Simulation summary

compound; symmetry; system; theory; remark; result
beta-Ga2O3; C2/m; substitutional As impurity at the Ga site (As_Ga), Ga site in a shell of 6 O, mean radius 2.00 Å, charge states +1 and 0 with net moments of 1 μB and 0 μB respectively, the +1 state being metastable; r2SCAN + one-dimensional multiphonon theory with HSE06 coupling; "one charge is never the lowest (negative U); from an extrapolated curve; near or past the s-wave limit, so it only shows fast capture; such values missed their lab check badly, and real capture can be far faster"; electron capture cross section by direct multiphonon emission at 300 K for the defect in charge state +1 9.6e-13 cm²
gallium nitride (GaN); -; Cd–vacancy defect pair (Cd_Ga–Vac_Ga), total magnetic moment 2 μB for q = +2 and 1 μB for q = +1; r2SCAN + one-dimensional multiphonon theory with HSE06 coupling; "the same atoms are lower as another defect; one charge would lose its carrier to a band; such values missed their lab check badly, and real capture can be far faster"; direct multiphonon-emission cross section for valence-band hole capture at 300 K, q = +1 7.2e-21 cm²
monoclinic HfO2; P21/c; Si–W defect pair (Si_Hf–W_Hf), total magnetic moment 1 μB for q = +3 and 0 μB for q = +2; HISS + one-dimensional multiphonon theory with HSE06 coupling; "the same atoms are lower as another defect; the host also self-traps holes; the repulsion is overstated; such values missed their lab check badly, and real capture can be far faster"; direct multiphonon-emission cross section for valence-band hole capture at 300 K, q = +2 8.1e-22 cm²
diamond-cubic Ge; Fd-3m; P on Ge's site next to P on Ge's site, net spin 1 μB at charge +1 and 0 μB at charge 0; r2SCAN + one-dimensional multiphonon theory with HSE06 coupling; "the pair isn't bound at some charges; from an extrapolated curve; other routes probably dominate; such values missed their lab check badly, and real capture can be far faster"; electron capture cross section by direct multiphonon emission at 300 K for the defect in charge state +1 3.3e-14 cm²
anatase (TiO2); -; substitutional N impurity at the O site (N_O), N↑ − N↓ equivalent to 1 μB at q = +2 and 0 μB at q = +1, higher-lying local minimum at q = +1; r2SCAN + one-dimensional multiphonon theory with HSE06 coupling; "one charge is never the lowest (negative U); it has rearranged away from the named sites; a lower electronic state was found; one vibration describes it poorly; the host also self-traps holes; such values missed their lab check badly, and real capture can be far faster"; direct multiphonon-emission cross section for valence-band hole capture at 300 K, q = +1 3.6e-19 cm²
tetragonal TiSrO3; I4/mcm; substitutional Mn impurity at the Ti site (Mn_Ti), total magnetic moment 3 μB for q = 0 and 4 μB for q = -1; r2SCAN + one-dimensional multiphonon theory with HSE06 coupling; "depends on the cell's size; may include a distortion of the host itself; from an extrapolated curve; such values missed their lab check badly, and real capture can be far faster"; electron capture cross section by direct multiphonon emission at 300 K for the defect in charge state 0 7.8e-19 cm²
rutile SnO2; P42/mnm; C on O's site, net spin 0 μB at charge +4 and 1 μB at charge +3, in a metastable form at charge +4 and +3; DD-r2SCAN + one-dimensional multiphonon theory with HSE06 coupling; "it has rearranged away from the named sites; one charge is never the lowest (negative U); the same atoms are lower as another defect; an unsure charge correction; from an extrapolated curve; such values missed their lab check badly, and real capture can be far faster"; electron capture cross section by direct multiphonon emission at 300 K for the defect in charge state +4 1.1e-13 cm²
h-BN; P63/mmc; interstitial H atom (H_i), total magnetic moment 1 μB for q = 0 and 0 μB for q = -1; HSE06 + one-dimensional multiphonon theory; "one charge is never the lowest (negative U); the carrier moves to other atoms on the way, and a lower barrier may exist; other routes probably dominate; such values missed their lab check badly, and real capture can be far faster"; "direct multiphonon-emission cross section for valence-band hole capture at 300 K, q = -1 1.9e-19 cm²; direct multiphonon-emission cross section for valence-band hole capture at 150 K, q = -1 2.7e-19 cm²; direct multiphonon-emission cross section for valence-band hole capture at 450 K, q = -1 2.2e-19 cm²; nonradiative hole capture coefficient at 300 K, direct multiphonon emission, for a centre initially in charge state -1 1.4e-12 cm³/s; activation energy of the hole capture cross section near 300 K for charge state -1 0.00 eV"
indium gallium zinc oxide (InGaZnO4); P2/m; N–Zn defect pair (N_O–Zn_Ga), ordered cation arrangement, at the O site with 2 Ga and 2 Zn nearest neighbours, mean distance 1.99 Å, net magnetization 2 μB in charge state +2 and 1 μB in charge state +1, metastable structure in charge state +2; r2SCAN + one-dimensional multiphonon theory with HSE06 coupling; "one charge is never the lowest (negative U); other routes probably dominate; such values missed their lab check badly, and real capture can be far faster"; direct multiphonon-emission cross section for valence-band hole capture at 300 K, q = +1 3.5e-22 cm²
alpha-Al2O3; R-3c; substitutional Ge impurity at the Al site (Ge_Al), total magnetic moment 1 μB for q = -2 and 0 μB for q = -3; HSE06 + one-dimensional multiphonon theory; "one charge is never the lowest (negative U); depends on where the coupling is taken; such values missed their lab check badly, and real capture can be far faster"; "electron capture cross section by direct multiphonon emission at 300 K for the defect in charge state -2 2.8e-23 cm²; electron capture cross section by direct multiphonon emission at 450 K for the defect in charge state -2 1.7e-21 cm²; nonradiative electron capture coefficient at 300 K, direct multiphonon emission, for a center initially in charge state -2 5.2e-16 cm³/s; apparent activation energy for thermally activated electron capture, from σ_n(T) near 300 K, capture at charge -2 0.30 eV"
monoclinic ZrO2; P21/c; As on O's site, on the O site with 4 Zr neighbours at a mean 2.21 Å, net spin 0 μB at charge +5 and 1 μB at charge +4, in a metastable form at charge +5; HSE06 + one-dimensional multiphonon theory; "it has rearranged away from the named sites; one charge is never the lowest (negative U); an unsure charge correction; the carrier changes its orbital on the way; one vibration describes it poorly; the host also self-traps holes; the repulsion is overstated; such values missed their lab check badly, and real capture can be far faster"; "direct multiphonon-emission cross section for valence-band hole capture at 300 K, q = +4 1.1e-22 cm²; direct multiphonon-emission cross section for valence-band hole capture at 450 K, q = +4 1.5e-21 cm²; nonradiative hole capture coefficient at 300 K, direct multiphonon emission, for a centre initially in charge state +4 7e-16 cm³/s; activation energy of the hole capture cross section near 300 K for charge state +4 0.18 eV"
rhombohedral perovskite AlLaO3; -; substitutional Ni impurity at the Al site (Ni_Al), total magnetic moment 1 μB for q = 0 and 2 μB for q = -1; r2SCAN + one-dimensional multiphonon theory with HSE06 coupling; "other routes probably dominate; such values missed their lab check badly, and real capture can be far faster"; electron capture cross section by direct multiphonon emission at 300 K for the defect in charge state 0 1e-24 cm²